r²SCAN gives Rh₅IrSe₈ (#10) a density of 8.52 g/cm³, an energy above competing phases of 13 meV/atom, a cohesive energy of 4.36 eV/atom and a states at Fermi level of 0.26 per eV per atom.
r²SCAN gives Pt₄Au₃In (#123) a density of 18.61 g/cm³, an energy above competing phases of 70 meV/atom, a cohesive energy of 4.57 eV/atom and a states at Fermi level of 0.43 per eV per atom.
r²SCAN gives AcTiO₃ (#140) (no spin) a density of 8.41 g/cm³, a cohesive energy of 6.84 eV/atom and a states at Fermi level of 0.36 per eV per atom.
r2SCAN+rVV10 gives CaHgSn2P2 (P-3m1) a density of 6.03 g/cm³, a cohesive energy of 3.30 eV/atom and a states at Fermi level of 0.30 per eV per atom.
r2SCAN+rVV10 predicts that KHfTa16Bi2 (P4mm) has a density of 14.83 g/cm³, an energy above competing phases of 48 meV/atom, a cohesive energy of 7.34 eV/atom and a states at Fermi level of 1.06 per eV per atom.
r²SCAN predicts that Ba2Ge2BN (Imm2) has a density of 4.84 g/cm³, an energy above competing phases of 27 meV/atom, a cohesive energy of 4.71 eV/atom and a states at Fermi level of 0.19 per eV per atom.
In the lab, LiGaO2 (Pna21) shows a density of 4.19 g/cm³ (orthorhombic, class 2mm). r²SCAN gives LiGaO2 (Pna21) a density of 4.21 g/cm³, an energy above competing phases of -87 meV/atom and a cohesive energy of 4.74 eV/atom.
r²SCAN predicts that SrIr₃O₆ (#12) has a density of 8.89 g/cm³, an energy above competing phases of 131 meV/atom, a cohesive energy of 5.24 eV/atom and a states at Fermi level of 0.30 per eV per atom.
r2SCAN+rVV10 gives BiTe₂ (#164) a density of 7.72 g/cm³, an energy above competing phases of 125 meV/atom, a cohesive energy of 2.62 eV/atom and a states at Fermi level of 0.70 per eV per atom.
Experimentally, Lu2O2S (hexagonal, P-3m1) has a density of 9.02 g/cm³. r²SCAN gives Lu2O2S (P63/mmc) a density of 8.93 g/cm³, an energy above competing phases of -92 meV/atom and a cohesive energy of 6.91 eV/atom.
When Ta2O5 (phase not stated) is measured, the density is 8.2 g/cm³ (given as specific gravity). When Ta2O5 (rhombic) is measured, the cohesive energy is 7.1745 eV per atom (0 K). r²SCAN predicts that lambda-Ta2O5 (Pbam) has a density of 8.50 g/cm³, an energy above competing phases of 21 meV/atom and a cohesive energy of 7.33 eV/atom.
r²SCAN gives Ti₃Re₂AuHg (#123) a density of 13.29 g/cm³, an energy above competing phases of 61 meV/atom, a cohesive energy of 5.09 eV/atom and a states at Fermi level of 0.44 per eV per atom.